DFT results

DFT-LDA gives Fe7Pd3 [C2/m] (ferromagnetic) a magnetic moment of 2.03 μB/atom. HSE predicts that AgMnF6 [R-3] (at the lattice parameters of ReAgF6) has a magnetic moment of 0.50 μB/atom.